| formula | functional | Cd-C distance (centre to ligand) [Å] | intrinsic atomic orbital charge on the central Cd [e] | Bader charge on the central Cd [e] | distance between the two central atoms [Å] |
|---|---|---|---|---|---|
| gaseous [CdEt2]2 | PBE0-D3(BJ) | 2.136 | 1.07 | 0.70 | 3.227 |